{"formula": "4H-carborundum", "case": "Mg-for-Si substitution adjacent to an O-for-C substitution, 4H polytype, charge -1, spin 1/2, on the hexagonal site of C and the quasi-cubic site of Si, about Cs symmetry, nucleus: Mg with 1 O at 2.05 Å and 3 C at 2.07 to 2.10 Å, part of the defect, 3.42 Å from the atom with the most spin", "xc": "r2SCAN on HSE06 geometries", "remark": "the isotropic part lacks core polarization", "isotropic ²⁵Mg hyperfine coupling a [MHz]": -0.74, "axial ²⁵Mg hyperfine coupling b (A∥ = a + 2b) [MHz]": -0.08}
{"formula": "B1 magnesium monoxide", "case": "B-for-Mg substitution adjacent to a B-for-Mg substitution, charge +1, spin 1/2, about C2 symmetry, nucleus: Mg with 6 O at 2.00 to 2.15 Å and 1 B at 2.43 Å, 2.43 Å from the atom with the most spin, mean of 2 alike", "xc": "hybrid DFT (HSE06)", "remark": "this charge is never the stable one; the isotropic part lacks core polarization", "isotropic ²⁵Mg hyperfine coupling a [MHz]": -1.05, "axial ²⁵Mg hyperfine coupling b (A∥ = a + 2b) [MHz]": -0.16}